First-principles data

According to HISS, oxygen-vacancy–sulfur complex near the interface of an amorphous SiO2 film on amorphous InGaZnO4 (at a depth of 1.6 Å in amorphous SiO2 from interface 1) (remark: one site in one model; shallow levels aren't counted) has a thermodynamically stable charge state with E_F at the valence band maximum of amorphous InGaZnO4 of 2 e and a thermodynamically stable charge state for E_F at the a-InGaZnO4 CBM of 0.00 e.